Simulation summary

PbSiGe2 (P-4m2) / GGA-PBE / E_form: 0.22 eV per atom